Computed values

- monoclinic HfO2 (space group P21/c), S on O's site next to Zr on Hf's site, charge -1, spin 1/2, on the O site with 3 Hf at a mean 2.08 Å, about C1 symmetry, nucleus: Hf with 6 O at 2.04 to 2.34 Å and 1 S at 2.37 Å, 4.47 Å from the atom with the most spin: HSE (remark: hardly checked against measurements for such a metal; the isotropic part lacks core polarization) A_iso(¹⁷⁷Hf) 8.11 MHz, dipolar ¹⁷⁷Hf hyperfine coupling constant T (A∥ = a_iso + 2T) 0.44 MHz